[r2SCAN ΔSCF on r2SCAN+rVV10 geometries] (-111)-oriented monoclinic ZrO2 after surface hydroxylation (4.5 × 10¹⁴ OH/cm² in bridging sites), C atom (in C5HF6O2; bonded to O and 2 C; one of 2 alike) of reacted hexafluoroacetylacetone (enol) (split into C5HF6O2 (on Zr) and H (on O)), 0.75 nm⁻² coverage (remark: not checked against measurements; other products may be lower; less sure, as electrons probably drifted into a level that the hole pulls down): C 1s core-level shift vs. gas-phase hexafluoroacetylacetone (reference C bonded to O and 2 C, 1.23, 1.43 and 1.54 Å from its non-H neighbours) = -1.75 eV, final-state (screening) part of the C 1s shift (relative to C bonded to O and 2 C in gaseous Hhfac, 1.23, 1.43 and 1.54 Å from its heavy neighbours) = -1.57 eV
[r2SCAN+rVV10] polar Pca2_1 HfO2(001) slab between the (0001) faces of two titanium electrodes shorted together, thickness 8 cation layers, hcp-Ti strained to the film's in-plane lattice, single domain, abrupt interfaces, cubic fluorite as the polarization reference (remark: not checked against measurements): minimum in-plane principal strain applied to the electrode to match the film (positive for tension) = 2.7 %, maximum principal strain of the electrode matched to the film (tensile positive) = 3.0 %
[r2SCAN-D4//ωB97X-D3(BJ)] the reactant complex of the gas-phase abstraction MoOF4 + SiCl3 → MoOF3 + SiCl3F, doublet (remark: not checked against measurements): enthalpy at 298 K with respect to the infinitely separated reactants = -19.9 kJ/mol
[harmonic transition-state theory on optB88-vdW//rev-vdW-DF2] H-transfer step from adsorbed CH3C(CH)C(CH2)CH3 to the Ru(10-15) surface, CH3C(CH)C(CH2)CH3* → CH3C(C)C(CH2)CH3* + H* (remark: the same calculation in rev-vdW-DF2 missed its lab check on barriers): log10 k_fwd (s⁻¹) at 200 °C = 11.7, log10 k_fwd (s⁻¹) at 300 °C = 12.0, log10 k_fwd (s⁻¹) at 400 °C = 12.2, log10 of the backward rate constant in site⁻¹ s⁻¹ at 300 °C and unit coverages = 4.7
[PW6B95-D3(BJ)//ωB97X-D3(BJ)] gas-phase ligand exchange WH2Cp2 + SiH2Cl2 → WHCp2Cl + SiH3Cl (remark: not checked against measurements): H(TS) − H(separated reactants) at 298 K on the singlet (S = 0) surface = 127.9 kJ/mol
[DFT (r2SCAN)] 4H-SiC (P63mc), Cl on C's site next to interstitial H, 4H polytype, charge +2, on the C site with 4 Si at 1.89 Å, atom: Cl with 4 Si at 2.25 to 2.49 Å, part of the defect: Cl Bader charge q (ground state) = -0.91 e
[transition-state theory on HSE06-D3(BJ)//r2SCAN+rVV10] amorphous SiO2 with 4.1 OH per nm², carrying the product of O-H* + Ru(tmm)(CO)3 → O-Ru(CO)3(tmm·H)*, reaction Ru(CO)3(tmm·H)* + H2 → RuH(CO)3* + tmm·H2, 1.45 nm² cell, gas at 10 Pa (remark: not checked against measurements; one patch of a glass that a learned potential made; the slab has a lower form): Arrhenius parameter E_a for the rate constant from the adsorbed state at 250 °C = 1.06 eV, log10 k_fwd (k_fwd in s⁻¹, adsorbed reactant) at 250 °C = 1.8, log10 of the rate constant of the reverse reaction in s⁻¹ at 250 °C = 5.4, Arrhenius activation energy for product desorption into the gas phase at 250 °C = 0.35 eV, log10 of the first-order rate constant for desorption of the gaseous product in s⁻¹ at 250 °C = 12.7, log10 of the reaction probability per impingement at T = 250 °C = -11.5
[DFT (r2SCAN)] amorphous Ga-Zn-O with Ga:Zn = 2:1, Ga atom (bonded to 4 O; 3.33 Å from the defect) at an O vacancy holding one H (charge -1; as H on metal; the missing O was bonded to 2 Ga and 1 Zn; nearest metals Ga at 1.4 Å, Zn at 1.5 Å, Ga at 2.1 Å, Zn at 3.1 Å and Ga at 3.3 Å) (remark: not checked against measurements; a learned potential made the glass; metals trap two of the electrons, and in HSE06 such forms are almost never as stable as charge +1; without the cell's charged background, about 0.2 eV higher per unit of positive charge; with the core hole its sign may differ): Ga 1s binding energy shift in the initial-state approximation, relative to the Ga mean in the pristine film = 0.16 eV, initial-state gallium 1s core-electron binding energy minus that of the same atom without the defect = -0.20 eV